Computed values

At the r2SCAN+rVV10 level, tetragonal Sr2TaNb4O9 (P4/mmm) shows a contrast of the reflectance between polarisations at 633 nm of 0 points.

According to r2SCAN, tetragonal YB2C2 (P4/mbm) has a contrast of the reflectance between polarisations at 633 nm of 27 points.

At the r2SCAN level, hexagonal TaS (P-6m2) shows a contrast of the reflectance between polarisations at 633 nm of 19 points, a mean ε2 of the transitions between bands from 800 to 2500 nm of 21.2, a mean absorption of a small sphere in water from 700 to 1350 nm of 5.8 μm² per μm³ and a mean absorption of a small sphere in water from 400 to 700 nm of 17.0 μm² per μm³.

According to r2SCAN, cubic LiYB12 (Fm-3m) has a contrast of the reflectance between polarisations at 633 nm of 0 points, a mean ε2 of the transitions between bands from 800 to 2500 nm of 0.0, a mean absorption of a small sphere in water from 700 to 1350 nm of 0.165 μm² per μm³ and a mean absorption of a small sphere in water from 400 to 700 nm of 3.9 μm² per μm³.

According to r2SCAN+rVV10, TaS2 (P-6m2) has a contrast of the reflectance between polarisations at 633 nm of 12 points.

At the r2SCAN level, anti-ThCr2Si2-type Er2BiO2 shows a contrast of the reflectance between polarisations at 633 nm of 65 points, a mean ε2 of the transitions between bands from 800 to 2500 nm of 2.3, a mean absorption of a small sphere in water from 700 to 1350 nm of 2.32 μm² per μm³ and a mean absorption of a small sphere in water from 400 to 700 nm of 28.5 μm² per μm³.

According to r2SCAN, MgZr4N5 (R-3m) has a contrast of the reflectance between polarisations at 633 nm of 1 points, a mean ε2 of the transitions between bands from 800 to 2500 nm of 25.3, a mean absorption of a small sphere in water from 700 to 1350 nm of 2.61 μm² per μm³ and a mean absorption of a small sphere in water from 400 to 700 nm of 43.9 μm² per μm³.

According to r2SCAN, tetragonal Li4ReO5 (I4/m) has a contrast of the reflectance between polarisations at 633 nm of 16 points, a mean ε2 of the transitions between bands from 800 to 2500 nm of 0.9, a mean absorption of a small sphere in water from 700 to 1350 nm of 14.1 μm² per μm³ and a mean absorption of a small sphere in water from 400 to 700 nm of 1.1 μm² per μm³.

According to r2SCAN, orthorhombic perovskite CaRuO3 (wavelength: 633, thickness: 10) has a contrast of the reflectance between polarisations at 633 nm of 2 points.

According to r2SCAN, cubic Sc3AlN (Pm-3m) has a contrast of the reflectance between polarisations at 633 nm of 0 points, a mean ε2 of the transitions between bands from 800 to 2500 nm of 5.0, a mean absorption of a small sphere in water from 700 to 1350 nm of 2.37 μm² per μm³ and a mean absorption of a small sphere in water from 400 to 700 nm of 13.1 μm² per μm³.

At the r2SCAN level, orthorhombic TiNbO4 (Cmmm) shows a contrast of the reflectance between polarisations at 633 nm of 7 points, a mean ε2 of the transitions between bands from 800 to 2500 nm of 3.8, a mean absorption of a small sphere in water from 700 to 1350 nm of 24.8 μm² per μm³ and a mean absorption of a small sphere in water from 400 to 700 nm of 1.5 μm² per μm³.

At the r2SCAN+rVV10 level, monoclinic K2Sb3S6 (C2/m) (wavelength: 633, thickness: 10) shows a contrast of the reflectance between polarisations at 633 nm of 4 points.

At the r2SCAN level, trigonal HfTe2 (P-3m1) shows a contrast of the reflectance between polarisations at 633 nm of 34 points, a mean ε2 of the transitions between bands from 800 to 2500 nm of 11.1, a mean absorption of a small sphere in water from 700 to 1350 nm of 3.4 μm² per μm³ and a mean absorption of a small sphere in water from 400 to 700 nm of 19.9 μm² per μm³.